DFT results

ωB97M-V/SMD//B3LYP-D4 with no outer waters predicts that [Cu(C$_2$H$_3$O$_2$)$_3$(H$_2$O)$_2$]⁻ in aqueous solution (square pyramidal, doublet, ligand bound by 3 carboxyl O; ligand, in any protonation state: acetate) has a lowest Wiberg bond index (WBI) among the Cu–carboxyl O bonds of 0.21, a largest Wiberg index of the Cu–O bonds to carboxyl donor atoms of 0.22, a Cu–O$_w$ Wiberg bond index (min) of 0.06 and a maximum Cu–OH₂ Wiberg bond index of 0.19.
ωB97M-V/SMD//B3LYP-D4 with no outer waters gives the neutral complex [Cu(C$_4$H$_5$NO$_4$)(H$_2$O)$_2$] in water (square pyramidal, doublet, ligand bound by 1 amine N and 2 carboxyl O; ligand, in any protonation state: L-aspartate) a lowest Wiberg bond index (WBI) among the Cu–carboxyl O bonds of 0.22, a largest Wiberg index of the Cu–O bonds to carboxyl donor atoms of 0.25, a Cu-N(amine) bond order (Wiberg) of 0.09, a Cu–O$_w$ Wiberg bond index (min) of 0.15 and a maximum Cu–OH₂ Wiberg bond index of 0.16.